DFT results

Calculations on a Ga atom (neighbours O at 1.83, 1.87 and 1.88 Å; H at 1.60 Å; nearest metal Ga at 3.04 Å; 1.6 Å from the defect) at an O vacancy holding one H (charge -1; as H on metal; the missing O was bonded to 1 In, 1 Ga and 1 Zn; nearest metals Ga at 1.7 Å, In at 2.0 Å, Zn at 2.2 Å, Ga at 3.2 Å and Ga at 3.7 Å) in a-In–Ga–Zn–O with cation ratio In:Ga:Zn = 1:4:1 with r2SCAN (remark: such values missed their lab check; a learned potential made the glass; metals trap two of the electrons, and in HSE06 such forms are almost never as stable as charge +1) yield a ⁷¹Ga quadrupolar coupling constant C_Q of 15.3 MHz and an EFG tensor asymmetry of 0.53.